Calculated properties

When ScIn2S4Br (C2/m) (in the ScBi2S4Br lattice) is calculated with PET-MAD-S 1.6 (machine-learned potential) (remark: without LO-TO splitting), the highest zone-center phonon is 291 cm-1.

When Heusler MnCo2Si (Fm-3m) (+4.5% biaxial strain in the (110) plane, other dimensions held) is calculated with PBEsol (remark: without LO-TO splitting), the highest zone-center phonon is 302 cm-1.

When ZrRuIrSi2 (I-4m2) is calculated with SevenNet-0 (machine-learned potential) (remark: without LO-TO splitting), the highest zone-center phonon is 482 cm-1.

When CaPtF (R-3m) is calculated with PBEsol (remark: without LO-TO splitting), the highest zone-center phonon is 319 cm-1.

We ran PBEsol on Y2Si2S7 (C2/m) (remark: without LO-TO splitting) and found that its highest zone-center phonon is 527 cm-1.

We ran r2SCAN on CuFe2IO6 (R3) (remark: without LO-TO splitting) and found that its highest zone-center phonon is 639 cm-1.

We ran HSE06 on HfTiMo2 (P4/mmm) (remark: without LO-TO splitting) and found that its highest zone-center phonon is 271 cm-1.

When MoPdNi2Ge2 (P4mm) (-1% [001] uniaxial strain) is calculated with SevenNet-l3i5 (machine-learned potential) (remark: without LO-TO splitting), the highest zone-center phonon is 281 cm-1.

When NaBiHf2O6 (Imm2) (+2% [001] uniaxial strain) is calculated with PBEsol (remark: without LO-TO splitting), the highest zone-center phonon is 781 cm-1.

When Al2AsBi (R3m) is calculated with r2SCAN (remark: without LO-TO splitting), the highest zone-center phonon is 361 cm-1.

We ran r2SCAN on Zn3STe2 (Imm2) (remark: without LO-TO splitting) and found that its highest zone-center phonon is 298 cm-1.

When Na2PbI4 (Cmmm) (ε_biax = +1.2% in the (001) plane) is calculated with PBEsol (remark: without LO-TO splitting), the highest zone-center phonon is 155 cm-1.